{"formula": "monoclinic arsenic(III) selenide", "sg": "C2/m", "case": "B(As) defect, 4i lattice site, nearest-neighbour shell of 6 Se atoms, mean separation 2.69 Å", "xc": "HSE06 hybrid DFT", "dNN(B–Se) at q = 0 [Å]": 2.05, "B dopant offset from the lattice site at q = 0 [Å]": 0.81, "dNN(B–Se) at q = -2 [Å]": 2.04, "B dopant offset from the lattice site at q = -2 [Å]": 0.83}